r²SCAN+rVV10 predicts that InNbO4(110) deposited on Gd2O3(110) has a work of separation of 2.63 J/m², a smallest cross-interface atomic separation of 1.97 Å and an interface dipole (ID) of 1.97 eV.